Calculated properties

- tetragonal SrRhIrSi<sub>2</sub> (strontium rhodium iridium silicide) (I-4m2): r²SCAN main component V<sub>zz</sub> of the EFG tensor at Ir 2.50 ×10²¹ V/m², EFG asymmetry (Ir) 0.00, abs(C<sub>Q</sub>) for Ir 49.3 MHz, Ir NQR frequency ν<sub>NQR</sub> (highest line) 24.6 MHz
- trigonal HgNi<sub>2</sub>S<sub>3</sub> (mercury nickel sulfide) (P-3m1): r²SCAN main component V<sub>zz</sub> of the EFG tensor at Hg -15.2 ×10²¹ V/m², EFG asymmetry (Hg) 0.00, abs(C<sub>Q</sub>) for Hg 142 MHz, Hg NQR frequency ν<sub>NQR</sub> (highest line) 70.9 MHz